{"compound": "Ag9Pd5", "space_group": "P3m1", "method": "GGA-PBEsol", "mass density [g/cc]": 11.26, "mean distance to the closest neighbouring atom [angstrom]": 2.788, "lattice parameter a [angstrom]": 2.805, "cell length c [angstrom]": 32.52, "average distance from the Pd site to its first coordination shell [angstrom]": 2.785}
{"compound": "MnPdNiGe", "space_group": "F-43m", "method": "GGA-PBEsol", "mass density [g/cc]": 9.241, "mean distance to the closest neighbouring atom [angstrom]": 2.575, "lattice parameter a [angstrom]": 5.947, "average distance from the Pd site to its 8 nearest neighbors [angstrom]": 2.575}
{"compound": "δ-Al3Pd2", "expt.": "density = 6.132 g/cm³ (X-ray), a = 4.216, c = 5.166 Å (hexagonal, X-ray diffraction)", "method": "GGA-PBE", "mass density [g/cc]": 6.002, "mean distance to the closest neighbouring atom [angstrom]": 2.547, "lattice parameter a [angstrom]": 4.249, "cell length c [angstrom]": 5.199, "average distance from the Pd site to its 11 nearest neighbors [angstrom]": 2.707}
{"compound": "AlIn2N3", "space_group": "P3m1", "method": "GGA-PBE", "mass density [g/cc]": 5.816, "mean distance to the closest neighbouring atom [angstrom]": 2.046, "lattice parameter a [angstrom]": 3.412, "cell length c [angstrom]": 16.91, "average distance from the N site to its 4 nearest neighbors [angstrom]": 2.101}
{"compound": "GeV3", "space_group": "P6_3/mmc", "method": "r2SCAN meta-GGA", "mass density [g/cc]": 6.912, "mean distance to the closest neighbouring atom [angstrom]": 2.594, "lattice parameter a [angstrom]": 5.324, "cell length c [angstrom]": 4.413, "average distance from the Ge site to its 12 nearest neighbors [angstrom]": 2.691}
{"compound": "WO3", "space_group": "Pm-3m", "system": "-1.5% uniaxial strain along [001]", "expt.": "unstrained WO3 (γ, monoclinic, distorted ReO3 type, P21/c): density = 7.21 g/cm³ (295 K)", "method": "GGA-PBEsol", "mass density [g/cc]": 7.062, "mean distance to the closest neighbouring atom [angstrom]": 1.891, "shortest W–neighbor distance in the first coordination shell [angstrom]": 1.875, "largest W–ligand distance in the first coordination shell [angstrom]": 1.906, "mean transverse normal strain [%]": 0.105}
{"compound": "CSi", "space_group": "P6_3/mmc", "expt.": "CSi (phase not stated): density = 3160 kg/m³ (293 K, high purity)", "method": "GGA-PBE", "mass density [g/cc]": 3.925, "mean distance to the closest neighbouring atom [angstrom]": 2.039, "lattice parameter a [angstrom]": 2.871, "cell length c [angstrom]": 4.752, "closest interatomic contact involving silicon [angstrom]": 2.039}
{"compound": "NaCl-type SbSn", "expt.": "density = 6.94 g/cm³ (B1), a = 6.142 Å (cubic B1)", "method": "GGA-PBEsol", "mass density [g/cc]": 7.091, "mean distance to the closest neighbouring atom [angstrom]": 3.042, "lattice parameter a [angstrom]": 6.084, "average distance from the Sb site to its 6 nearest neighbors [angstrom]": 3.042}